{"formula": "cubic ordered BaMg₀.₇₅Cd₀.₂₅", "sg": "Im-3m", "xc": "optB88-vdW", "electronic density of states near the Fermi level (within about 0.4 eV) [states/eV per atom]": 0.960}
{"formula": "triclinic ordered Ba₀.₅Sr₀.₅O₂", "sg": "P-1", "case": "2 + 2 superlattice", "xc": "evGW0@r2SCAN", "remark": "doubtful: the cells may differ in a second way, such as a distortion that only some of them made, so their differences needn't come from the stated change", "calculated energy band gap [eV]": 4.73}
{"formula": "tetragonal MnNi₂Pd₂Cu₃", "sg": "P4mm", "case": "1 + 1 superlattice", "xc": "PBEsol", "calculated density [g/cm³]": 9.880, "average distance from each atom to its closest neighbor [angstrom]": 2.496, "a-axis length [angstrom]": 3.764, "c-axis length [angstrom]": 6.830, "mean nearest-neighbour (NN) distance of palladium for a coordination number of 8 [angstrom]": 2.629, "mean nearest-neighbour (NN) distance of nickel for a coordination number of 8 [angstrom]": 2.457}
{"formula": "SrRhNiBiSb", "sg": "P4/nmm", "case": "1 + 1 superlattice", "xc": "PBEsol", "electronic density of states near the Fermi level (within about 0.4 eV) [states/eV per atom]": 0.639}
{"formula": "tetragonal ordered PdAl₀.₅Ga₀.₅", "sg": "P4/mmm", "case": "1 + 1 superlattice", "xc": "rev-vdW-DF2", "formation enthalpy [eV/atom]": -0.70}
{"formula": "BaSrCaSnO", "sg": "Pmmm", "case": "3 + 3 superlattice", "xc": "HSE06", "calculated energy band gap [eV]": 0.00}
{"formula": "tetragonal Mg₂RuAg", "sg": "P4/mmm", "xc": "rMS-RPBEl", "remark": "doubtful: it includes the strain energy of another functional's geometry", "formation enthalpy [eV/atom]": -0.03}
{"formula": "trigonal ordered YAgSi₀.₅Ge₀.₅", "sg": "P-3m1", "case": "2 + 2 superlattice", "xc": "HSE06", "formation enthalpy [eV/atom]": -0.64}
{"formula": "tetragonal TaZrInGa", "sg": "P4mm", "xc": "r2SCAN", "electronic density of states near the Fermi level (within about 0.4 eV) [states/eV per atom]": 0.437}
{"formula": "omega-tantalum", "xc": "SCAN", "electronic density of states near the Fermi level (within about 0.4 eV) [states/eV per atom]": 0.975}
{"formula": "tetragonal Fe₂RbSe₂", "sg": "I4/mmm", "xc": "PET-OMat-S (machine-learned potential)", "second-order elastic constant C44 [GPa]": 20.21, "largest normal-mode wavenumber at the simulation cell's Brillouin-zone center [1/cm]": 234.2, "Poisson's ratio (Voigt–Reuss–Hill average)": 0.173, "longitudinal sound speed in the polycrystalline material [km s⁻¹]": 2.976, "S-wave velocity of the polycrystalline material [km s⁻¹]": 1.872, "elastic Debye temperature θD [K]": 218.1}
{"formula": "monoclinic ZrNbMo₂SiGe", "sg": "P2₁", "case": "2 + 2 superlattice", "xc": "PET-MAD-S 1.6 (machine-learned potential)", "average volume per atom [Å3/atom]": 16.5}